Task: estimate the r2SCAN with HSE06 band edges result for the RhO2/GaN(000-1) contact (remark: this method failed its lab check).
Answer: electron Schottky barrier 1.74 eV and hole Schottky barrier 1.42 eV

Task: estimate the r2SCAN+rVV10 result for hexagonal CuAlO2(10-10) on orthorhombic RuP2(101).
Answer: ideal work of separation (W_sep) 1.01 J/m², smallest cross-interface atomic separation 1.70 angstrom and dipole-induced potential shift at the interface -1.06 eV

Task: estimate the HSE06 + SOC result for the Al0.6875In0.3125As/Mg0.875Cd0.125Se heterojunction, (110) orientation, at the in-plane lattice constant of InP.
Answer: valence band lineup (Al0.6875In0.3125As measured from Mg0.875Cd0.125Se) 1.481 eV, computed bandgap of Al0.6875In0.3125As 1.633 eV and computed bandgap of Mg0.875Cd0.125Se 3.155 eV

Q: What does r2SCAN with HSE06 band edges give for the ScCu2Ga/4H-SiC(0001) contact (remark: this method failed its lab check)?
A: The electron Schottky barrier is 1.44 eV and the hole Schottky barrier is 1.69 eV.

Task: estimate the r2SCAN with HSE06 band edges result for a-SiO2 covered by Pd3Ca (remark: a learned potential made the glass; doubtful).
Answer: hole Schottky barrier 5.748 eV

Task: estimate the r2SCAN+rVV10 result for cubic TiN(100) on cubic ScNiSb(100) (remark: this method failed a lab check: work of separation).
Answer: ideal work of separation (W_sep) 1.76 J/m²

Q: What does r2SCAN+rVV10 with HSE06 band edges give for I-42d MgGeP2(100) on I41/amd TiO2(112)?
A: The valence band lineup (MgGeP2 measured from TiO2) is 2.88 eV and the conduction band lineup (MgGeP2 measured from TiO2) is 1.37 eV.

Task: estimate the r2SCAN+rVV10 with HSE06 band edges result for Fd-3m Ca2Ta2O7(100) on Fm-3m NdN(100) (remark: 4f levels left out).
Answer: valence band lineup (Ca2Ta2O7 measured from NdN) -1.57 eV and conduction band lineup (Ca2Ta2O7 measured from NdN) 1.65 eV

Task: estimate the r2SCAN+rVV10 with HSE06 band edges result for the cubic Pt(111)/trigonal Ba3MgNb2O9(0001) contact (remark: this method failed a lab check: a barrier's change between two metals on one substrate).
Answer: electron Schottky barrier 1.71 eV and hole Schottky barrier 2.55 eV

Task: estimate the a dielectric-dependent hybrid + SOC result for the KNbO3/Na0.5K0.5NbO3 heterojunction, (001) orientation, at the in-plane lattice constant of KNbO3 (remark: this method failed a lab check: barrier for electrons).
Answer: conduction band lineup (Na0.5K0.5NbO3 measured from KNbO3) 0.095 eV

Q: What does r2SCAN with HSE06 band edges give for the Ba/InP(100) contact (remark: this method failed a lab check: a barrier's change between two contacts on one III–V crystal; this method failed a lab check: a barrier's change between two nitrides or other such compounds on Si or Ge)?
A: The electron Schottky barrier is 0.45 eV and the hole Schottky barrier is 0.89 eV.

Q: What does r2SCAN+rVV10 give for monoclinic CuAl(10-1) on orthorhombic TcP3(100) (remark: this method failed a lab check: work of separation)?
A: The ideal work of separation (W_sep) is 1.98 J/m².

Q: What does r2SCAN meta-GGA give for Ta5Si3 on Si(111), with segregated F?
A: The interfacial energy is 0.54 J/m².

Q: What does r2SCAN+rVV10 give for a bilayer with GaS on top of MgAl2S4?
A: The areal binding energy is 12.40 meV/Å², the interlayer distance d is 3.529 angstrom and the interface dipole (ID) is 0.03 eV.

Q: What does r2SCAN+rVV10 give for cubic CuBr(110) on cubic Li2S(110)?
A: The ideal work of separation (W_sep) is 0.90 J/m², the smallest cross-interface atomic separation is 2.20 angstrom and the dipole-induced potential shift at the interface is 0.96 eV.

Task: estimate the r2SCAN+rVV10 result for hexagonal Ti2AlN(10-10) on orthorhombic PtGe2(101).
Answer: ideal work of separation (W_sep) 2.12 J/m², smallest cross-interface atomic separation 2.53 angstrom and contact potential difference Φ(Ti2AlN) − Φ(PtGe2) -0.71 eV

Q: What does r2SCAN+rVV10 give for cubic YN(100) on cubic ZnSe(100)?
A: The ideal work of separation (W_sep) is 1.12 J/m², the smallest cross-interface atomic separation is 1.96 angstrom and the dipole-induced potential shift at the interface is -1.57 eV.

Task: estimate the r2SCAN+rVV10 result for orthorhombic YScO3(001) on cubic Al(110) (remark: an idealized interface; this method failed its lab check).
Answer: inverse interfacial capacitance density at fixed ionic positions 0.4 m²/F and interface contribution to EOT (frozen ions) 0.1 angstrom

Q: What does r2SCAN with HSE06 band edges give for a-ZrO2 covered by Ti3Si (remark: a learned potential made the glass; doubtful)?
A: The hole Schottky barrier is 4.151 eV.

Task: estimate the r2SCAN meta-GGA result for amorphous SiO2/largely crystalline HfO2 with an oxide layer of 50% Al and 50% Ta (remark: a learned potential made the glass).
Answer: gate threshold voltage shift 0.101 V, added thickness 2.634 angstrom and energy difference ΔE per cation relative to the parent oxide crystal 0.337 eV

Q: What does r2SCAN meta-GGA give for the Si3Ge/a-Ho0.7Mg0.3O1.35 interface (remark: a learned potential made the glass; this method failed its lab check)?
A: The gate dielectric density is 7.188 g/cm³ and the insulator ε∞ is 3.555.

Task: estimate the r2SCAN+rVV10 result for hexagonal BaAgSb(10-10) on trigonal BiPO4(10-10).
Answer: smallest cross-interface atomic separation 2.47 angstrom

Task: estimate the r2SCAN+rVV10 result for trigonal Si3N4(10-10) on rhombohedral BaTiO3(11-20).
Answer: ideal work of separation (W_sep) 2.77 J/m², smallest cross-interface atomic separation 1.68 angstrom and dipole-induced potential shift at the interface 3.52 eV

Q: What does r2SCAN meta-GGA give for the GaN/a-Be0.6Si0.4O1.4 interface (remark: a learned potential made the glass)?
A: The gate dielectric density is 2.275 g/cm³ and the insulator ε∞ is 2.336.